{"compound": "amorphous SiO2 with an areal fluorine density of 4.1 atoms/nm²", "system": "etch step (*O)SiF3 + H2O(g) → *OH + SiF3(OH)(g) (H2O breaking the last Si-O back bond; once the site has reacted with 2 HF), at the Si that starts bonded to F at 1.56, F at 1.57, F at 1.57 and O at 1.60 Å, whose 1.60 Å bond breaks, 1.45 nm² cell", "method": "RPBE//r2SCAN+rVV10", "remark": "r2SCAN+rVV10 missed its lab check on barriers; one patch of a glass that a learned potential made; one site of one small amorphous model; the surface is metastable, as it has a lower form", "activation barrier (from the adsorbed state) [eV]": 1.58, "transition-state energy (relative to the separated reactants) [eV]": 1.20, "reverse barrier (from the adsorbed products) [eV]": 1.14}